{"formula": "C54 TiSi₂(001) homojunction with 3.4 F at./nm² at the interface", "case": "bottom-to-top sequence, in-plane close-packed directions aligned, indexed with a < b < c", "xc": "r2SCAN", "remark": "an idealized interface", "mean Bader charge of the interlayer's F atoms [e]": -0.77, "minimum F-Si distance [Å]": 2.69, "minimum F-Ti distance [Å]": 1.89}